Simulation summary

| crystal | symmetry | method | softest optical mode frequency at q = 0 (negative if unstable) [cm-1] |
|---|---|---|---|
| tetragonal strontium cobalt arsenide SrCo2As2 | #139 | PET-OMat-S (machine-learned potential) | 108.5 |